According to r2SCAN meta-GGA, Sc31RhAg32 (Im-3m, no. 229) has a crystallographic density Dx of 6.51 g/cm3, a formation energy ΔEcp relative to the most competing phases of 30 meV atom⁻¹, an energy of cohesion of 3.73 eV atom⁻¹ and a Fermi-level density of states of 0.72 per eV per atom.
At the r2SCAN meta-GGA level, TiV3 (P4/nmm) shows a crystallographic density Dx of 5.66 g/cm3, a formation energy ΔEcp relative to the most competing phases of 25 meV atom⁻¹, an energy of cohesion of 4.66 eV atom⁻¹ and a Fermi-level density of states of 1.22 per eV per atom.